We ran r2SCAN+SOC on a (010) slab of Al$_5$Pd$_2$Ba (Immm) (7.3 Å film) and found that its work function Φ is 3.5 eV.